crystal & symmetry & system & functional & remark & result \\
\hline
Si$_{0.5}$Ge$_{0.5}$(100) with OH at each dimer's Si site and H at its Ge site, arranged on alternate sides of the dimer row & - & band of the Ge-H stretch of GeH bonded to Ge and two Si (one mode per cell) at the reacting site before the step O-H* + SiMe3(NMe2) → O-SiMe3* + HNMe2, A$_{cell}$ = 1.2 nm² & r²SCAN+rVV10 & one random arrangement of the alloy & harmonic frequency 2035 cm⁻¹; fundamental frequency in the Morse oscillator model 1954 cm⁻¹; harmonic frequency of the deuterated isotopologue (D replacing H) 1449 cm⁻¹ \\
α-Al$_2$O$_3$ & R$\bar{3}$c, no. 167 & F–F defect pair ($\mathrm{F_{O}}$–$\mathrm{F_{O}}$), charge -1, spin 1/2, about C1 symmetry, nucleus: O with 4 Al at 1.84 to 2.07 Å, 2.98 Å from the atom with the most spin & hybrid DFT (HSE06) & this charge is never the stable one & principal component of A(¹⁷O) with the smallest absolute value -62.0 MHz; intermediate-magnitude principal value of the ¹⁷O hyperfine tensor -62.2 MHz; principal component of A(¹⁷O) with the largest absolute value -88.0 MHz; core contribution to the ¹⁷O Fermi contact term 5.95 MHz \\
BAs & F$\bar{4}$3m, no. 216 & Fe on B's site at the As core of the 90° Shockley partial, Burgers vector 1/6⟨112⟩, line along ⟨110⟩, glide plane (111), core structure: glide set, with the double-period reconstruction, one defect per 13.5 Å of line & HSE06 on r²SCAN geometries & not checked against measurements & ground-state charge of the core-segregated defect, Fermi level 46% of the gap above the valence band edge -2 e; equilibrium charge state q in the bulk for E$_F$ = E$_{VBM}$ + 46% of E$_g$ -1 e; (0/-1) transition level above the bulk valence band maximum for the defect in bulk material 0.58 eV \\
the reaction Ru(acac)3* + H* → Ru(acac)2* + Hacac* on Ru(10-11) & - & Hacac: acetylacetone (enol), acac: acetylacetonate & harmonic transition-state theory on rev-vdW-DF2 & this method missed its lab check on barriers; close to its periodic image, so may depend on the cell's size; the saddle is only one stage's, and another may be higher; the barrier may be far too high, as the path may not begin at the reactant's lowest pose; DFT didn't follow the whole path & log10 of the forward rate constant in s⁻¹ at 200 °C, per site at unit coverages -2.8; log10 of the forward rate constant in s⁻¹ at 300 °C, per site at unit coverages 0.0; log10 of the forward rate constant in s⁻¹ at 400 °C, per site at unit coverages 2.0; log10 of the reverse rate constant in s⁻¹ at 300 °C, per site at unit coverages 0.9 \\
the transition state of the gas-phase protolysis WH(O)Cl3 + H2 → WH2(O)Cl2 + HCl & - & singlet path & ωB97X-V & - & length of the developing hydrogen–chlorine bond 1.68 Å; Mayer bond order of the incipient H···Cl bond 0.34 \\
diamond-cubic Ge & Fd-3m & Sn on Ge's site next to interstitial H, at the measured lattice, charge 0, spin 1/2, about C3v symmetry, nucleus: Sn with 4 Ge at 2.60 to 2.84 Å, part of the defect and with the most spin & hybrid DFT (HSE06) & this charge is never the stable one; sensitive to the k-mesh; rough, as it's sensitive to the k-mesh; the isotropic part lacks core polarization & isotropic ¹¹⁹Sn hyperfine coupling constant A$_{iso}$ -2120 MHz; A$_{dip}$(¹¹⁹Sn) (A∥ = A$_{iso}$ + 2A_dip) -252 MHz \\
AlI$_3$* → AlI$_2$* + I* on Ti-precovered, Al-terminated Al$_3$Ti(110) (17.9 Ti/nm²) & - & lateral cell area: 1.4 nm² & RPBE//rev-vdW-DF2 & the surface itself rearranges; the program warned about an electronic state; an adsorbate has partly split; it may split as it lands; the saddle is mainly another motion than the bond's breaking; further bonds break past the saddle & intrinsic activation energy of the surface step, from the adsorbed reactant 0.06 eV \\
reaction Co(acac)3* → Co(CH3C(O)CHC(CH2)O)(acac)2* + H* on Co/Si-terminated CoSi(100) precovered with 1.3 acac per nm² & - & 1.56 nm² cell, acac: acetylacetonate & RPBE//rev-vdW-DF2 & it binds differently on the clean surface & change in apparent activation energy relative to the clean surface, both measured from the gas phase 1.98 eV \\
Ir(111) slab with a p(2×2) array of O adatoms in threefold fcc positions (¼ monolayer) & - & Sn atom (bonded to 4 Cl, and to Ir of the surface) of intact adsorbed SnCl4, surface coverage 0.98 nm⁻² & RPBE ΔSCF on r²SCAN+rVV10 geometries & its lab check passed, but had no case like this; its calibration, in a metal, may not carry over; at best metastable, as a reacted form is lower & binding energy of the Sn 3d5/2 photoemission line (zero at the Fermi level, calibrated using one measured line) 485.70 eV \\
one S adatom on a bare (010)-oriented NiSi surface (Pnma cell with its shortest axis along b) & - & - & transition-state theory on RPBE with r²SCAN+rVV10's prefactor & the same calculation in r2SCAN+rVV10 missed its lab check on barriers; probably depends on the cell's size; the thin slab distorts; the surface is metastable, as it has a lower form & per-path rate constant for hopping in the lowest-barrier direction at 25 °C 14000 s⁻¹; per-path rate constant for hopping in the lowest-barrier direction at 100 °C 760000 s⁻¹; per-path rate constant for hopping in the lowest-barrier direction at 250 °C 7.3e+07 s⁻¹; per-path rate constant for hopping in the lowest-barrier direction at 400 °C 9.2e+08 s⁻¹ \\
otherwise hydrogen-terminated diamond(111) & - & reaction H2O(g) → OH* + H* (dissociative adsorption) at two neighbouring top atoms (bare C and bare C), lateral cell area of 0.88 nm² & RPBE//r²SCAN+rVV10 & r2SCAN+rVV10 missed its lab check on barriers; a spin crossing wasn't calculated & activation energy of the reverse reaction 3.01 eV \\
non-crystalline HfO$_2$ carrying 6.7 fluorine atoms per nm² of surface & - & surface F atom (bonded to Hf; accepting an H bond from O; 1.5 Å below the adsorbate-free surface's top heavy atom) beside intact adsorbed acetic acid, surface coverage 0.84 nm⁻² & r²SCAN on r²SCAN+rVV10 geometries & one small patch, and a learned potential made the glass; the surface is metastable, as it has a lower form; at best metastable, as a reacted form is lower; a bond of the surface opens & F Bader charge (ground state) -0.76 e; Bader charge of F with the core hole (hole charge included) 0.01 e \\
Au & Fm$\bar{3}$m, no. 225 & Bi on a lattice site & DFT (r2SCAN) & - & partial charge on bismuth from Bader analysis 0.79 e; local magnetic moment on Bi 0 μ_B; relaxation volume 11.4 Å^3; d$_{min}$(Bi-Au) 3.00 Å \\
La-doped ferroelectric orthorhombic HfO$_2$ (Pca2_1) with 12.5% of the cations substituted, the dopants clustered on neighboring sites and charge-compensating vacancies on 3.12% of the O sites & - & polarization flipped uniformly in a stress-free Hf$_{28}$La$_4$O$_{62}$ cell, Pbcm route with oxygen moving to the other side of the cation planes & DFT (PBEsol) & the same calculation in r2SCAN+rVV10 missed its lab check; the polar phase is strongly distorted; real films switch at far lower fields & theoretical intrinsic coercivity from the steepest slope of the polarization-reversal path, forward 22.3 MV/cm; homogeneous-switching coercive field from the path's steepest slope, backward 22.2 MV/cm \\
H-covered In$_{0.5}$Ga$_{0.5}$P(001) (2×2) & - & loss peak (mostly the P-H stretch of PH bonded to Ga, In and P) in the infrared difference spectrum (after less before, reacting groups only, field normal to the surface, 20 cm-1 line width) of the step Zn(CH3)2(g) + H* → ZnCH3* + CH4(g) (at a surface P atom; with one H on each dimer), A$_{cell}$ = 1.3 nm² & r²SCAN+rVV10 & not checked against measurements; the product may have lower forms & equivalent single-line IR intensity of the bleach (peak-height basis, per cell) 1.8 km/mol \\
amorphous indium-zinc oxide (1:2 In:Zn) & - & Zn atom (bonded to 3 O; to 4 O without the defect; 3.34 Å from the defect) at an O vacancy (charge +2; the missing O was bonded to 4 Zn; nearest metals Zn at 2.0 Å, Zn at 2.4 Å, Zn at 2.8 Å, Zn at 2.8 Å and Zn at 3.1 Å) & HSE06 on r²SCAN geometries & such values missed their lab check; a learned potential made the glass; includes a lasting rearrangement of the glass & ⁶⁷Zn quadrupolar coupling constant C_Q 55.1 MHz \\
MgZnO$_2$ (Pmc21) with 6.25% of the Zn sites occupied by Ce (1.3×10²¹ cm⁻³) & - & ordered alloy, periodically repeated neutral dopants, lattice constants fixed at the undoped r2SCAN values, no SOC & HSE06 on r²SCAN geometries & this method missed its lab check & rigid-band optical effective mass of the undoped host along the a axis at the same electron density 0.480 m₀; m*$_{opt}$ along b (rigid-band model of the undoped host at the same electron density) 0.496 m₀; optical effective mass for E ∥ c (pure host, rigid bands, equal electron count) 0.488 m₀ \\
beta-Ga2O3 & C2/m & Zn on Ga's site next to interstitial Li, charge +2, spin 1, on the Ga site with 4 O at a mean 1.84 Å, about Cs symmetry, nucleus: Ga with 4 O at 1.82 to 1.86 Å, 3.25 Å from the atom with the most spin, mean of 2 alike & PBEsol on HSE06 geometries & the isotropic part lacks core polarization & isotropic hf interaction constant a of ⁶⁹Ga -12.5 MHz; ⁶⁹Ga anisotropic hyperfine parameter b (A∥ = a + 2b) 0.37 MHz \\
amorphous indium-gallium oxide (1:2 In:Ga) & - & Ga atom (bonded to 4 O at 1.83 to 1.89 Å), defect-free quenched configuration #8 & HSE06 on r²SCAN geometries & such values missed their lab check; a learned potential made the glass & ⁷¹Ga quadrupole coupling C_Q (eQV_zz/h) 24.0 MHz \\
MgZnO2 (Pmc21) with Nb on 6.25% of the Zn sites (1.3×10²¹ cm⁻³) & - & ordered alloy, periodic array of neutral dopants, at the undoped r2SCAN lattice, no spin-orbit coupling & HSE06 on r²SCAN geometries & this method missed its lab check & rigid-band optical effective mass of the undoped host along the a axis at the same electron density 0.480 m₀; m*$_{opt}$ along b (rigid-band model of the undoped host at the same electron density) 0.496 m₀; optical effective mass for E ∥ c (pure host, rigid bands, equal electron count) 0.488 m₀ \\
α-cristobalite SiO2(101) with 4.9 single silanols per nm² & - & band of the O-H stretch of hydrogen-bonded OH bonded to Si (the lower in wavenumber of 2 such; one mode per cell) at the reacting site after the step O-H* + RuCpEt(CO)2 → O-Ru(C5H5)(CO)2* + C2H6, 1.6 nm² cell & r²SCAN+rVV10 & such values missed their lab check in r2SCAN+rVV10; the product may have lower forms; rough for a hydrogen-bonded group & fundamental frequency in the Morse oscillator model 3240 cm⁻¹ \\
CuAu-I ordered In$_{0.5}$Ga$_{0.5}$As & - & substitutional Si on the Ga site, ordered In and Ga in alternate (001) planes (the actual alloy is mostly disordered), charge +1, point group D2d & HSE06 at r²SCAN's lattice & - & mean Si–As distance over 4 neighbors of the defect Si atom in a 64-site cell with one k-point 2.409 Å \\
Nb_2 cluster on monolayer MoSe$_2$ & - & unreacted adsorbed state & r²SCAN+rVV10 & this method missed its lab check; rests on an intact structure that is metastable against reacting with the surface & heaped or upright form energy, taken relative to the flat-lying form 0.61 eV \\
amorphous In-Ga-Zn oxide (In:Ga:Zn = 4:1:1) & - & O atom (neighbours Ga at 1.86 Å (which has 4 O), Zn at 2.02 Å (4 O), In at 2.24 Å (5 O), In at 2.43 Å (6 O); 2.14 Å from the defect) at an O vacancy (charge +2; the missing O was bonded to 2 In and 1 Ga; nearest metals In at 2.0 Å, Ga at 2.1 Å, In at 2.7 Å, Zn at 3.1 Å and Ga at 3.1 Å), 1 eV broadening, energy scale calibrated to ZnO's measured peak & LAK with a full core hole on r²SCAN geometries & such values missed their lab check; a learned potential made the glass & rising-edge energy at 0.25 Mb in the O K-edge absorption spectrum 531.68 eV; O K-edge XAS centroid (528–548 eV) 538.34 eV; position of the 1st of 4 absorption peaks at the O K edge 534.0 eV; O K-edge NEXAFS peak energy (2nd peak out of 4) 535.4 eV; position of the 3rd of 4 oxygen K-edge X-ray absorption peaks 538.1 eV; O K-edge XAS peak position (4th of 4 peaks) 546.9 eV \\